Simulation summary

| crystal | space group | case | method | result |
|---|---|---|---|---|
| PbSe2Sn | P-1, triclinic | point defect P_Se (next to 2 Pb and 4 Sn), on 1 of 12 sublattice sites | GGA-PBEsol | substitution energy 1.16 eV |
| BiInTe2 | R3m, rhombohedral | - | HSE | calculated widest gap near the Fermi level 0.557 eV; calculated gap between filled and empty levels 0.557 eV |
| ThSi2-type Si2Y | - | point defect Au_Si, on 1 of 20 sublattice sites | rev-vdW-DF2 | density of states within about 0.4 eV of the Fermi level 0.408 states/eV per atom |
| BiIO2Ra | Cmcm, orthorhombic | - | PET-MAD-S 1.6 (machine-learned potential) | shear modulus (Hill average) 17.16 GPa; Young's modulus (Hill average) 44.06 GPa; Poisson's ratio (Hill average) 0.284; longitudinal speed of sound in a polycrystal 2.805 km/s; transverse speed of sound in a polycrystal 1.540 km/s; elastic Debye temperature 169.8 K |